| Compound | Case | Theory | Remark | ν_min(P) (lowest of 3 modes, fixed host) [cm^-1] | Middle of three vibrational eigenfrequencies with only the P atom free to move [cm^-1] | Frozen-host frequency of the hardest of the three vibrational modes of the phosphorus atom [cm^-1] |
|---|---|---|---|---|---|---|
| interstitial P atom just below the stepped (211) surface of iridium | P areal density 1.4 nm⁻², energetically preferred site in the top 2.15 Å of the solid | rev-vdW-DF2 | a host atom moved far off its site; metastable, as a structure with a displaced host atom lies lower | 261 | 377 | 435 |